Within PBEsol, orthorhombic AlIn3N3Sb (#25) is found to have a Debye characteristic temperature from elastic data of 302.3 K.
Li4ZnN2 (R-3m) was studied in PBEsol, where its Debye characteristic temperature from elastic data equals 616.6 K.
Within PBEsol, tetragonal NaLaOS (#129) is found to have a Debye characteristic temperature from elastic data of 327.6 K.
tetragonal In2AuNb (#123) was studied in PBEsol, where its Debye characteristic temperature from elastic data equals 269.6 K.
Within PBEsol, monoclinic AlMnAgTe3 (#8) (remark: not the ground state) is found to have a Debye characteristic temperature from elastic data of 174.3 K.
Within PBEsol, hexagonal InNi2Sb (#187) is found to have a Debye characteristic temperature from elastic data of 307.0 K.
Within HSE06, tetragonal NiSc2Mg (#123) is found to have a Debye characteristic temperature from elastic data of 391.5 K.
Within HSE06, rhombohedral AlPd2La (#166) is found to have a Debye characteristic temperature from elastic data of 245.4 K.
rhombohedral Mg6CdS7 (#160) was studied in PBEsol, where its Debye characteristic temperature from elastic data equals 316.8 K.
infinite-layer CuSrO2 (#123) was studied in PBEsol, where its Debye characteristic temperature from elastic data equals 493.3 K.
orthorhombic ordered Cs0.75Rb0.25Br (#65) was studied in PBEsol, where its Debye characteristic temperature from elastic data equals 118.0 K.
Within HSEsol, CuNO3 (R-3c) is found to have a Debye characteristic temperature from elastic data of 278.8 K.
trigonal Al2InP2Sb (#156) was studied in PBEsol, where its Debye characteristic temperature from elastic data equals 291.8 K.
Within HISS, rhombohedral Ti2GeN (#166) is found to have a Debye characteristic temperature from elastic data of 396.2 K.
monoclinic Na3Fr2ICl4 (#8) was studied in r²SCAN, where its Debye characteristic temperature from elastic data equals 132.0 K.
orthorhombic Sc2OS2 (#36) was studied in HSE06+D3(BJ), where its Debye characteristic temperature from elastic data equals 521.9 K.
Within MACE-MPA-0 (machine-learned potential), tetragonal MnCoRhTa (#119) is found to have a Debye characteristic temperature from elastic data of 337.2 K.
orthorhombic magnesium telluride (MgTe) (#59) was studied in PBEsol, where its Debye characteristic temperature from elastic data equals 151.0 K.
Within PBEsol, rhombohedral ZrPbSc2O6 (#146) is found to have a Debye characteristic temperature from elastic data of 448.4 K.
monoclinic AlSrSiP3 (#4) was studied in PET-OMAD-S (machine-learned potential), where its Debye characteristic temperature from elastic data equals 318.1 K.
rhombohedral InYSSe (#160) was studied in r²SCAN, where its Debye characteristic temperature from elastic data equals 202.4 K.
Within HSE06, trigonal ordered MgBe2S1.5Se1.5 (#156) is found to have a Debye characteristic temperature from elastic data of 421.6 K.
monoclinic Cr5Ti (#12) was studied in HSE06, where its Debye characteristic temperature from elastic data equals 506.0 K.
cubic CuMoTiZr (#216) was studied in PBEsol, where its Debye characteristic temperature from elastic data equals 359.6 K.